Calculated properties

formula  symmetry  case  method  50% thermal conductivity accumulation frequency at 100 nm grain size [cm⁻¹]  90% thermal conductivity accumulation frequency at 100 nm grain size [cm⁻¹]
pyrite-type CdS2  -  at 300 kelvin  r2SCAN  54  144
CaSc2O4  Cmcm  at 300 K  r2SCAN  149  315
rhombohedral Ca3SeO6  R-3  at 600 kelvin  r2SCAN  83  182
β-chromium(III) phosphate  -  at 300 kelvin  r²SCAN+U  153  309
triclinic Ba2Cu2AlF12  P-1  at 300 kelvin  r2SCAN  53  220
tetragonal Zn2SnSiP4  I-4  at 300 kelvin  r2SCAN  69  130
orthorhombic InOCl (indium oxychloride)  Pmmn  at 300 kelvin  r²SCAN+rVV10  89  351
half-Heusler LuPtSb  -  at 600 kelvin  r2SCAN  65  128